Computed values

| formula | space group | case | functional | result |
|---|---|---|---|---|
| (100)-oriented SrLaRh4 surface | No. 216 | a half layer of La termination above 2 Rh | r2SCAN meta-GGA | out-of-plane displacement of outer lanthanum atoms (positive away from the slab centre) -0.41 Å |
| antifluorite dilithium oxide | - | Na replacing Li (Na_Li) | r²SCAN with HSE06 band edges | zero-phonon line energy E_ZPL for capture of an electron by the defect with charge +1 5.92 eV; Franck–Condon relaxation energy on electron trapping by the +1 charge state 1.04 eV; avg. phonon energy (e⁻ capture at q = +1) 74 meV; lower bound on the Huang–Rhys factor S for electron capture in charge state +1 14.1; classical electron capture barrier for charge state +1 5.72 eV; photoluminescence peak energy for radiative recombination of a conduction-band electron with the defect in charge state +1 4.88 eV |
| BaAg2S2 | P-3m1 | Sr on Ag's site | r²SCAN with HSE06 band edges | (0/+) charge transition level above the VBM 1.95 eV; (0/+) charge transition level below the CBM 0.01 eV |
| CoSnBr6 | No. 15 | - | r²SCAN+U+rVV10 | cell volume per atom 28.8 Å³/atom |